{"formula": "hydroxylated anatase TiO2(001), with 4.7 terminal OH per nm²", "case": "Ti atom (in C7H11NTi; bonded to N and 5 C, and to 2 O of the surface) of the adsorbed product of the step O-H* + O-Ti(C5H5)(NMe2)2* → (O)2Ti(C5H5)(NMe2)* + HNMe2 (earlier: TiCp(NMe2)3 binds at O-H and loses NMe2 as HNMe2), coverage 0.78 per nm²", "xc": "r²SCAN on r²SCAN+rVV10 geometries", "remark": "the real surface's full reconstruction is left out; the product may have lower forms", "Bader charge of Ti (ground state) [e]": 2.07, "Bader charge of Ti (with the core hole, counting its charge) [e]": 1.82, "adsorbate's gain of Bader electrons with the core hole (which overstates the charge transfer)": 0.46}
{"formula": "bare (001) surface of C54-TiSi2", "case": "surface Ti atom (bonded to 8 Si, and to Br of the adsorbate; 0.1 Å above the adsorbate-free surface's top heavy atom; one of 2 alike) beside intact adsorbed TiBr4, surface coverage 0.64 nm⁻²", "xc": "r²SCAN on r²SCAN+rVV10 geometries", "remark": "the thin slab distorts; the surface is metastable, as it has a lower form; partly dissociated, with a bond stretched by over 18%", "Bader charge of Ti (ground state) [e]": 1.31, "Bader charge of Ti (with the core hole, counting its charge) [e]": 0.91}
{"formula": "TiN(111)/HfO2(001)/TiN(111) heterostructure with HfO2 in the monoclinic phase", "case": "Ti atom (bonded to 3 N at 2.01 to 2.10 Å and 2 O at 2.02 to 2.19 Å; 2.0 Å from the defect's centre; in the electrode's outer plane) at an O vacancy (0.9 Å outside the electrode's outer plane) in a stack", "xc": "DFT-r2SCAN", "remark": "one small model of the interface", "Bader charge of Ti (ground state) [e]": 1.45}